First-principles data

| Compound | Symmetry | Theory | net magnetic moment μ [μB per atom] |
|---|---|---|---|
| VRuO3 | R32 | PBEsol | 0.2 |